{"formula": "pristine RuAl(110)", "case": "C atom (bonded to O and Co, and to 2 Ru and Al of the surface; one of 2 alike) of intact adsorbed Co(CO)3(NO), θ = 1.00 nm⁻²", "xc": "r2SCAN+rVV10", "remark": "at best metastable, as a reacted form is lower", "C–O bond length [Å]": 1.23, "C–Co bond length [Å]": 1.92, "closest C–Ru contact distance to the surface [Å]": 2.11, "C-Ru bond length to surface (max) [Å]": 2.23, "adsorbate–surface C–Al bond length [Å]": 2.24, "height above the topmost non-hydrogen atom of the adsorbate-free surface [Å]": 1.6}
{"formula": "InGaZnO4 (amorphous, low density, 5.53 g/cm³)", "case": "In atom (neighbours O at 2.05, 2.06, 2.10 and 2.11 Å; H at 2.43 Å; nearest metal Zn at 3.18 Å; 2.43 Å from the defect) at interstitial H (charge 0; as H on metal; nearest metals Zn at 1.7 Å, In at 2.4 Å, Zn at 2.7 Å, Zn at 3.0 Å and Zn at 3.8 Å)", "xc": "LAK on r2SCAN geometries", "remark": "a learned potential made the glass; the structure isn't a minimum in HSE06; the isotropic part lacks core polarization; this form is never the stable one in HSE06", "¹¹⁵In Fermi contact hyperfine coupling [MHz]": -124, "weakest principal hyperfine coupling to the indium-115 nucleus [MHz]": -120, "A_mid(¹¹⁵In) (hyperfine principal value of intermediate magnitude) [MHz]": -125, "principal value of A(¹¹⁵In) with the largest magnitude [MHz]": -128}
{"formula": "AlCl3 adsorbed on GaN(10-10), with one OH on each top Ga and one H on each top N", "case": "coverage 1.01 per nm², intact", "xc": "r2SCAN+rVV10", "remark": "not checked against measurements; counts from the monomer, though the vapour can be largely dimers; at best metastable, as a reacted form is lower in r2SCAN+rVV10", "E_slab+ads − E_slab − E_ads,free [eV]": -2.43}
{"formula": "gaseous ZrFCl2", "case": "name: dichlorofluorozirconium", "xc": "B2GP-PLYP-D3(BJ)//ωB97X-D3(BJ)", "remark": "not checked against measurements", "adiabatic ionization energy [eV]": 7.89, "EA_v [eV]": 1.19}
{"formula": "vacancy-compensated Nd-doped HfO2 (monoclinic, P21/c) with 6.25% Nd on cation sites and 1.56% vacancies on O sites", "case": "lattice-matched to the polar phase's (111) plane under +2% biaxial strain, own minimum-energy orientation, cation disorder from a single Hf30Nd2O63 SQS", "xc": "r2SCAN", "remark": "not checked against measurements", "mean strain-clamped static permittivity, electronic plus ionic": 19.2, "clamped out-of-plane static dielectric constant, long axis tilted ~55° and 2-fold axis ~55° from the film normal, the normal lying within the obtuse angle": 19.7, "ε∞ (mean)": 4.65, "smallest principal value of εr^S (static)": 16.2, "ε2^S (static, ε1^S ≤ ε2^S ≤ ε3^S, principal values)": 20.0, "maximum principal static dielectric constant, strain-clamped": 21.4}
{"formula": "the reaction SiCl3I* → SiCl3* + I* on Co/Si-terminated CoSi(100)", "xc": "harmonic transition-state theory on RPBE//rev-vdW-DF2", "log10 of the backward rate constant in site⁻¹ s⁻¹ at 300 °C and unit coverages": -0.7, "log₁₀ of the surface reaction probability per collision from the gas phase at 300 °C": -7.2}
{"formula": "gaseous Rh(N2)", "case": "name: (dinitrogen)rhodium", "xc": "ωB97M-V//ωB97X-D3(BJ)", "remark": "not checked against measurements; unsure, as CCSD(T) disagrees; spin-contaminated", "EA_v [eV]": 0.33}
{"formula": "chlorinated monoclinic HfO2(-111), with 9.2 Cl per nm²", "case": "reaction HfBr3* + Cl* → Hf vacancy + HfClBr3(g) at a top Hf atom (originally bonded to 4 O and 3 Cl), 1.31 nm² cell", "xc": "RPBE//r2SCAN+rVV10", "remark": "not checked against measurements; includes the strain of a crowded layer; may include a rearrangement of the surface", "desorption energy (E_des) of the etch product [eV]": -0.76}
{"formula": "gas-phase reaction ZnF2 → ZnF + F", "xc": "PBE0-D3(BJ)", "ΔH_rxn at 298 K [kJ mol⁻¹]": 482.8, "reaction entropy change, ΔSr, at 298 K and 1 bar [J/(mol K)]": 139}
{"formula": "LaRh6Ge4", "sg": "P-6m2, hexagonal", "case": "r2SCAN-optimized geometry", "xc": "HSE06 + Boltzmann transport with a constant mean free path", "remark": "the same calculation in r2SCAN missed its lab check", "low-field ordinary Hall constant at 295 K for a field applied along the a direction (positive if hole-like) [×10⁻¹⁰ m³/C]": 5.10, "RH (ordinary, B → 0, B ∥ c, T = 295 K, negative if electron-like) [×10⁻¹⁰ m³/C]": -10.7, "direction-averaged ordinary low-field Hall coefficient RH at 295 K (negative for electrons) [×10⁻¹⁰ m³/C]": -0.155}
{"formula": "pristine surface of amorphous Al2O3", "case": "Al atom (bonded to 2 C and Cl, and to O of the surface) of intact adsorbed AlMe2Cl, θ = 0.90 nm⁻²", "xc": "r2SCAN ΔSCF on r2SCAN+rVV10 geometries", "remark": "not checked against measurements; one small patch, and a learned potential made the glass; at best metastable, as a reacted form is lower", "ΔEB(Al 2p3/2) relative to gaseous Me2AlCl (reference Al bound to 2 C and Cl) [eV]": -1.31, "initial-state part of the Al 2p3/2 shift (relative to Al bonded to 2 C and Cl in gaseous AlMe2Cl) [eV]": -0.46, "final-state (screening) part of the Al 2p3/2 shift (relative to Al bonded to 2 C and Cl in gaseous AlMe2Cl) [eV]": -0.85}
{"formula": "Si2N2O", "sg": "Cmc21", "case": "interstitial Ge, in the lowest form on its migration path", "xc": "HSE06", "remark": "not checked against measurements", "lowest principal elastic dipole moment at charge +2 and EF = Ev (positive sign: defect expands the lattice) [eV]": -3.9, "middle of the three eigenvalues of the elastic dipole P, charge state q = +2, Fermi level pinned at the VBM, P > 0 for expansion [eV]": -1.7, "maximum principal elastic dipole, charge +2, EF − E_VBM = 0 (positive for expansion) [eV]": 3.9}